Task: estimate the r2SCAN+rVV10 result for InTa4Te6Se2 (Imm2).
Answer: VBM offset between the two spin channels 0.26 eV and opposite-spin CBM relative to the overall CBM 0.01 eV